Computed values

amorphous SiO2 with one OH group per six Si atoms (Si36O75H6 model), reaction Si-OH + HF → Si-F + H2O of one molecule with one Si-OH bond, for a representative 1.61 Å bond between the Si under attack (bound to 4 O) and the leaving-group O (bound to 1 H and 1 Si, bond angle 124°); transition-state theory on r2SCAN+rVV10 (remark: not checked against measurements; the glass is a bond-switching model; may be several orders of magnitude too high; the highest of 2 saddles; no tunnelling or back reaction); log10 of the rate constant in s⁻¹ (once the molecule is beside the bond, 25 °C) -7.4; log10 of the rate per bond in s⁻¹ (in equilibrium with the gas at 1 bar, 25 °C) -7.4
inward diffusion of O at the Rh(111) surface, the most weakly bound atom of an adsorbed layer of 10.6 O atoms/nm² (6 per cell), with the others left on the surface, from its most stable site up to 2.15 Å deep to that 2.15 to 4.3 Å deep; BEEF-vdW + harmonic transition-state theory on rescaled rev-vdW-DF2 geometries and vibrations (remark: not checked against measurements); log10 of the rate constant in s⁻¹ (200 °C) -6.8; log10 of the rate constant in s⁻¹ (300 °C) -3.3; log10 of the rate constant in s⁻¹ (400 °C) -0.9
non-crystalline SiCN hydrogenated to 39 at.% H (cell formula Si36N22C28H54), reaction Si-H + HCl → Si-Cl + H2 of one molecule with one Si-H bond, one representative scissile bond of 1.49 Å, first coordination shells: 2 H and 2 C around the attacked Si, 1 Si around the leaving H; transition-state theory on r2SCAN+rVV10 (remark: not checked against measurements; the glass is a bond-switching model; may be several orders of magnitude too high; no tunnelling or back reaction); log10 of the rate constant in s⁻¹ (once the molecule is beside the bond, 25 °C) -12.6; log10 of the rate per bond in s⁻¹ (in equilibrium with the gas at 1 bar, 25 °C) -12.6
amorphous Zr2Al2O7, reaction Al-O + NH3 → Al-NH2 + H-O of one molecule with one Al-O bond, at one 1.78 Å bond picked as typical, with the attacked Al bonded to 5 O, and the leaving O to 2 Al and 1 Zr at angles of 95° and 136° to the bond; transition-state theory on r2SCAN+rVV10 (remark: not checked against measurements; a learned potential made the glass; other bonds change too; may be several orders of magnitude too high; the search is unsure in glasses with a metal; the attacked bond doesn't fully break; no tunnelling or back reaction); log10 of the rate constant in s⁻¹ (once the molecule is beside the bond, 25 °C) -1.8
hydrogen outdiffusion at the tungsten (110) surface, 1.8 hydrogen atoms nm⁻², deeper (2.15–4.3 Å) to shallow (≤ 2.15 Å) subsurface site, each the most stable in its range, no quantum tunneling; RPBE + harmonic transition-state theory on rescaled rev-vdW-DF2 geometries and vibrations; log10 of the rate constant in s⁻¹ (200 °C) 8.9; log10 of the rate constant in s⁻¹ (300 °C) 9.7; log10 of the rate constant in s⁻¹ (400 °C) 10.2
inward hopping of O at the Cu (100) facet, O areal density 1.7 nm⁻², initial state: most stable surface site, final state: most stable subsurface site no deeper than 2.15 Å; rev-vdW-DF2 + harmonic transition-state theory; log10 of the rate constant in s⁻¹ (200 °C) -12.2; log10 of the rate constant in s⁻¹ (300 °C) -7.8; log10 of the rate constant in s⁻¹ (400 °C) -4.8
amorphous SiN:H containing 20 at.% hydrogen (modeled as Si44N62H26), reaction Si-N + H2S → Si-SH + H-N of one molecule with one Si-N bond, at one 1.79 Å bond picked for a low transition state, with the attacked Si bonded to 1 H and 3 N, and the leaving N to 1 H and 2 Si at angles of 119° and 126° to the bond; transition-state theory on r2SCAN+rVV10 (remark: not checked against measurements; the glass is a bond-switching model; may be several orders of magnitude too high; no tunnelling or back reaction); log10 of the rate constant in s⁻¹ (once the molecule is beside the bond, 25 °C) 6.4
inward hopping of C at the Ru (0001) facet, C areal density 1.7 nm⁻², initial state: most stable surface site, final state: most stable subsurface site no deeper than 2.15 Å; BEEF-vdW + harmonic transition-state theory on rescaled rev-vdW-DF2 geometries and vibrations; log10 of the rate constant in s⁻¹ (200 °C) -3.5; log10 of the rate constant in s⁻¹ (300 °C) -0.6; log10 of the rate constant in s⁻¹ (400 °C) 1.4